Calculated properties

* ScCoB2 (Pnma, No. 62): r²SCAN σ_abs/V for a small spherical nanoparticle in water at λ = 400–700 nm 13 μm²/μm³, σ_abs/V for a small spherical nanoparticle in water at λ = 700–1350 nm 4.1 μm²/μm³
* Y4CuSe3 (I4/mmm): r²SCAN σ_abs/V for a small spherical nanoparticle in water at λ = 400–700 nm 23 μm²/μm³, σ_abs/V for a small spherical nanoparticle in water at λ = 700–1350 nm 12 μm²/μm³
* Cu2MgAlS4 (I-42m, No. 121): r²SCAN σ_abs/V for a small spherical nanoparticle in water at λ = 400–700 nm 2.6 μm²/μm³, σ_abs/V for a small spherical nanoparticle in water at λ = 700–1350 nm 14 μm²/μm³
* Mn2GaC MAX phase (P63/mmc): r²SCAN σ_abs/V for a small spherical nanoparticle in water at λ = 400–700 nm 12 μm²/μm³, σ_abs/V for a small spherical nanoparticle in water at λ = 700–1350 nm 3.9 μm²/μm³
* Ca2Pt3AgGe4 (P-4m2, No. 115): r²SCAN σ_abs/V for a small spherical nanoparticle in water at λ = 400–700 nm 31 μm²/μm³, σ_abs/V for a small spherical nanoparticle in water at λ = 700–1350 nm 5.0 μm²/μm³
* Ti4TaMn5 (P4/mmm): r²SCAN σ_abs/V for a small spherical nanoparticle in water at λ = 400–700 nm 9.7 μm²/μm³, σ_abs/V for a small spherical nanoparticle in water at λ = 700–1350 nm 5.5 μm²/μm³
* MgMnGe (P4/nmm): r²SCAN σ_abs/V for a small spherical nanoparticle in water at λ = 400–700 nm 11 μm²/μm³, σ_abs/V for a small spherical nanoparticle in water at λ = 700–1350 nm 3.2 μm²/μm³
* Sr2RhPt3Ga4 (P-4m2, No. 115): r²SCAN σ_abs/V for a small spherical nanoparticle in water at λ = 400–700 nm 24 μm²/μm³, σ_abs/V for a small spherical nanoparticle in water at λ = 700–1350 nm 5.0 μm²/μm³
* Sc4BiSbTe2 (P2/m, No. 10): r²SCAN+rVV10 σ_abs/V for a small spherical nanoparticle in water at λ = 400–700 nm 13 μm²/μm³, σ_abs/V for a small spherical nanoparticle in water at λ = 700–1350 nm 10 μm²/μm³
* In5Sn4Bi (P4/mmm, No. 123): r²SCAN σ_abs/V for a small spherical nanoparticle in water at λ = 400–700 nm 4.9 μm²/μm³, σ_abs/V for a small spherical nanoparticle in water at λ = 700–1350 nm 1.6 μm²/μm³
* Y2NiZn16 (R3m, No. 160): r²SCAN σ_abs/V for a small spherical nanoparticle in water at λ = 400–700 nm 12 μm²/μm³, σ_abs/V for a small spherical nanoparticle in water at λ = 700–1350 nm 4.7 μm²/μm³
* PtPb2 (I4/mcm, No. 140): r²SCAN σ_abs/V for a small spherical nanoparticle in water at λ = 400–700 nm 12 μm²/μm³, σ_abs/V for a small spherical nanoparticle in water at λ = 700–1350 nm 3.5 μm²/μm³